Simulation summary

When an O atom (bonded to 2 Ga and 1 Zn; 3.81 Å from the defect) at interstitial H (charge -1; as H on metal; nearest metals In at 1.9 Å, In at 2.2 Å, Ga at 2.6 Å, Ga at 2.6 Å and Zn at 2.8 Å) in a-InGaZnO4 is calculated with r2SCAN (remark: such values missed their lab check; a learned potential made the glass; usually not the lowest form at this charge), the quadrupole coupling C_Q of ¹⁷O is 5.11 MHz and the field-gradient asymmetry η is 0.70.